Computed values

crystal & space group & theory & result \\
\hline
C12H18N4O6 & P21/c & r2SCAN+rVV10 & mean Bader charge (C) 0.57 e; mean Bader charge (H) 0.12 e; mean Bader charge (O) -1.05 e; mean Bader charge (N) -0.69 e \\
poitevinite (CuSO4·H2O) & - & r2SCAN+U & mean Bader charge (Cu) 1.37 e; mean Bader charge (H) 0.65 e; mean Bader charge (S) 4.09 e; mean Bader charge (O) -1.35 e \\
MnLi2GeSe4 & Pmn21 & r2SCAN & mean Bader charge (Li) 0.88 e; mean Bader charge (Mn) 1.15 e; mean Bader charge (Ge) 1.09 e; mean Bader charge (Se) -1.00 e \\
HfCr2MnS6 & R3 & r2SCAN & mean Bader charge (Mn) 1.31 e; mean Bader charge (Cr) 1.42 e; mean Bader charge (Hf) 2.25 e; mean Bader charge (S) -1.07 e \\
AgBaSeI & R-3m & r2SCAN+rVV10 & mean Bader charge (Ag) 0.28 e; mean Bader charge (Ba) 1.43 e; mean Bader charge (Se) -0.99 e; mean Bader charge (I) -0.72 e \\
Be3(AsO4)2·2H2O & C2/c & r2SCAN & mean Bader charge (Be) 1.77 e; mean Bader charge (H) 0.65 e; mean Bader charge (As) 2.89 e; mean Bader charge (O) -1.37 e \\
Zn4Pt3Sr2 & Cmce & r2SCAN & mean Bader charge (Sr) 1.36 e; mean Bader charge (Pt) -1.17 e; mean Bader charge (Zn) 0.20 e \\
Sc2Y5La4 & C2/m & r2SCAN & mean Bader charge (La) 0.11 e; mean Bader charge (Y) 0.27 e; mean Bader charge (Sc) -0.89 e \\
TaRhTe4 & Pmn21 & r2SCAN+rVV10 & mean Bader charge (Rh) -0.29 e; mean Bader charge (Ta) 1.40 e; mean Bader charge (Te) -0.28 e \\
Ti3CAsN & P-3m1 & r2SCAN & mean Bader charge (Ti) 1.65 e; mean Bader charge (C) -1.93 e; mean Bader charge (As) -1.17 e; mean Bader charge (N) -1.86 e \\
MnP2 & Pnnm & r2SCAN & mean Bader charge (Mn) 0.69 e; mean Bader charge (P) -0.35 e \\
Au5Sc4Ca & P4/mmm & r2SCAN & mean Bader charge (Ca) 1.37 e; mean Bader charge (Sc) 1.66 e; mean Bader charge (Au) -1.61 e \\
Rh8GeSb2 & Immm & r2SCAN & mean Bader charge (Rh) -0.21 e; mean Bader charge (Ge) 0.49 e; mean Bader charge (Sb) 0.58 e \\
VNpCa2O6 & P21/c & r2SCAN+U & mean Bader charge (Ca) 1.60 e; mean Bader charge (Np) 2.60 e; mean Bader charge (V) 1.99 e; mean Bader charge (O) -1.30 e \\
PuCa2SrSe4 & P2/m & r2SCAN+rVV10 & mean Bader charge (Sr) 1.46 e; mean Bader charge (Ca) 1.48 e; mean Bader charge (Pu) 1.48 e; mean Bader charge (Se) -1.48 e \\
C8H15N3O2S & P-1 & r2SCAN+rVV10 & mean Bader charge (C) 0.48 e; mean Bader charge (H) 0.17 e; mean Bader charge (O) -1.27 e; mean Bader charge (N) -1.25 e; mean Bader charge (S) -0.06 e \\
NbCoRh & Ima2 & r2SCAN & mean Bader charge (Nb) 1.22 e; mean Bader charge (Co) -0.43 e; mean Bader charge (Rh) -0.79 e \\
KSmS2 & R-3m & r2SCAN+rVV10 & mean Bader charge (K) 0.80 e; mean Bader charge (Sm) 1.95 e; mean Bader charge (S) -1.38 e \\
IrMg3Y & P21/m & r2SCAN & mean Bader charge (Y) 1.56 e; mean Bader charge (Mg) 0.81 e; mean Bader charge (Ir) -3.98 e \\
In2La6Ge & P-62m & r2SCAN & mean Bader charge (La) 0.94 e; mean Bader charge (In) -1.79 e; mean Bader charge (Ge) -2.03 e \\
Heusler InZrNi2 & Fm-3m & r2SCAN & mean Bader charge (Ni) -0.77 e; mean Bader charge (Zr) 1.52 e; mean Bader charge (In) 0.02 e \\
Ca6Ge2N & Fm-3m & r2SCAN & mean Bader charge (Ca) 1.27 e; mean Bader charge (Ge) -2.56 e; mean Bader charge (N) -2.00 e \\
C10H18CdN4O8 & C2/m & r2SCAN+rVV10 & mean Bader charge (N) -0.85 e; mean Bader charge (H) 0.37 e; mean Bader charge (Cd) 1.37 e; mean Bader charge (C) 0.54 e; mean Bader charge (O) -1.27 e \\
Hf5Co2Au & I4/mcm & r2SCAN & mean Bader charge (Hf) 1.25 e; mean Bader charge (Co) -1.96 e; mean Bader charge (Au) -2.31 e \\
Cu2Rh2La3Ge4 & Immm & r2SCAN & mean Bader charge (La) 1.53 e; mean Bader charge (Rh) -0.66 e; mean Bader charge (Cu) -0.50 e; mean Bader charge (Ge) -0.57 e \\
TaMo3 & Cmmm & r2SCAN & mean Bader charge (Ta) 0.60 e; mean Bader charge (Mo) -0.20 e \\
RbPbBr3 & Pnma & r2SCAN+rVV10 & mean Bader charge (Rb) 0.85 e; mean Bader charge (Pb) 1.18 e; mean Bader charge (Br) -0.68 e \\
Zr5Hf & Cmmm & r2SCAN & mean Bader charge (Hf) -0.62 e; mean Bader charge (Zr) 0.13 e \\
KSrMoF6 & P-31c & r2SCAN+U & mean Bader charge (K) 0.91 e; mean Bader charge (Sr) 1.74 e; mean Bader charge (Mo) 2.15 e; mean Bader charge (F) -0.80 e \\
AlPdTa & I4mm & r2SCAN & mean Bader charge (Ta) 0.20 e; mean Bader charge (Pd) -1.44 e; mean Bader charge (Al) 1.24 e \\
GaKOS & Pmc21 & r2SCAN & mean Bader charge (K) 0.83 e; mean Bader charge (Ga) 1.64 e; mean Bader charge (O) -1.35 e; mean Bader charge (S) -1.12 e \\
MgLuRbTe3 & P21/m & r2SCAN+rVV10 & mean Bader charge (Rb) 0.81 e; mean Bader charge (Lu) 1.82 e; mean Bader charge (Mg) 1.60 e; mean Bader charge (Te) -1.41 e \\